First-principles data

Mo2CoAl9 [P1, No. 1], neutral Al vacancy defect (Vac_Al) (site 5 of 5), 36-atom supercell, elemental reference states by DFT-HSE06 (remark: doubtful: it includes the strain energy of another functional's geometry) → formation energy E_f 2.29 eV